First-principles data

KO2Cl (space group C2/c) by MACE-MPA-0 (machine-learned potential) → frequency of the lowest Γ-point optical mode (negative values denote imaginary frequencies) 47.53 cm⁻¹
BaPtGa3 (space group I4mm) by SevenNet-l3i5 (machine-learned potential) → heat of formation -0.68 eV/atom
NaCl-type MgSe, uniaxially strained by +1.2% along [001] by r2SCAN meta-GGA → V/N 20.6 Å3/atom
CaV2O6 (space group C2/m, no. 12), biaxially strained by -1.5% in the (001) plane by r2SCAN meta-GGA (remark: doubtful: two programs disagree under PBEsol) → V/N 13.9 Å3/atom
Ca2IrB (space group R3m, no. 160) by SevenNet-l3i5 (machine-learned potential) → elastic constant C44 4.61 GPa, ν_H 0.337
PtSi4C4Sn (space group P3m1, no. 156), biaxially strained by +1% in the (11-20) plane by PET-OMat-S (machine-learned potential) → V/N 13.2 Å3/atom
HfMo3C4 (space group Cmmm, no. 65) by DFT (PBEsol) → DOS near E_F (about ±0.2 eV) 0.527 states/eV per atom, shear modulus (VRH average) 191.5 GPa, Young's modulus (Voigt–Reuss–Hill average) 481.4 GPa, ν_H 0.257, longitudinal wave velocity of the polycrystalline aggregate 7.619 km/s, S-wave velocity of the polycrystalline material 4.357 km/s
LaPt (space group P63/mmc) by HSE06 hybrid DFT → theoretical E_g 0.00 eV [experimental value: LaPt (Cmcm): band gap 0 eV (a metal, no gap)]